Calculations on V_Te× (next to 4 Zn) in cadmium mercury zinc telluride (CdHg₃Zn₄Te₈) in Pmm2 (cell size N_atoms = 32) with DFT (r2SCAN) yield a mean outward NN displacement Δr around the defect of -0.078 angstrom and a largest host-atom relaxation distance of 1.617 angstrom.